Computed values

ordered PdSi<sub>0.75</sub>Ge<sub>0.25</sub> (Pm, No. 6) by DFT (r2SCAN) → electronic DOS in a window of about ±0.4 eV centered on the Fermi energy 0.245 states/eV per atom
ordered CdSe<sub>0.5</sub>Te<sub>0.5</sub> (P3m1, No. 156), S dopant on a Se site, 1 in 9 by DFT (PBEsol) → calculated occupied-unoccupied gap 0.136 eV
In6AlGaP8 (P1) by PET-MAD-S 1.6 (machine-learned potential) → incompressibility 68 GPa
ordered Mg<sub>0.5</sub>Hg<sub>0.5</sub>S(11-20) (R3m, No. 160), 8.3 Å film by HSE06@PBE → calculated minimum direct energy gap 2.580 eV
InGaSe2 (R3m), sheet, 1 layer by PBE+D3(BJ) (remark: doubtful) → ionization potential (IP) 6.05 eV
B2CTe (P3m1) by PET-MAD-S 1.6 (machine-learned potential) (remark: doubtful: it includes the strain energy of another functional's geometry) → heat of formation 0.75 eV per atom
GeO<sub>2</sub>(100) (P4<sub>3</sub>2<sub>1</sub>2, No. 96), 10.0 Å film by PW91 → calculated band gap 3.12 eV; vs lab value: bulk GeO2 (rutile, P42/mnm): optical gap 5.35 eV (direct-allowed transition)
TiSn<sub>2</sub>S<sub>6</sub> (C2/m, No. 12), freestanding sheet, 2 layers by r2SCAN+D3(BJ) → average nearest-neighbor distance ⟨d<sub>NN</sub>⟩ 2.497 Å, thickness excluding van der Waals radii 8.881 Å, average interlayer distance d 5.899 Å
CdSnSb<sub>2</sub>(11-20) (P3m1, No. 156), 4.6 Å film by DFT (PBEsol) → calculated band gap 0.92 eV
Zr<sub>2</sub>Ti<sub>2</sub>VN<sub>5</sub>(010) (Immm, No. 71), 4.4 Å film by DFT (PBE) (remark: not the ground state) → vacuum work function 2.70 eV
GeSb<sub>2</sub>SeTe<sub>3</sub>, freestanding sheet by revTPSS (remark: doubtful) → EA 4.72 eV
HfSSe (P3m1), sheet, 3 layers by DFT-LDA → calculated minimum direct energy gap 1.351 eV